Formula, Symmetry, Case, Method, Remark, Isotropic HFCC of magnesium-25 [MHz], Magnesium-25 anisotropic HFCC b defined by A∥ = a_iso + 2b [MHz]
MgO, "Fm-3m, cubic", "P at the O position, charge +1, spin 1, about D3d symmetry, nucleus: Mg with 5 O at 1.93 to 2.15 Å and 1 P at 2.35 Å, 2.35 Å from the atom with the most spin, mean of 6 alike", r2SCAN on HSE06 geometries, the isotropic part lacks core polarization, -1.37, -0.74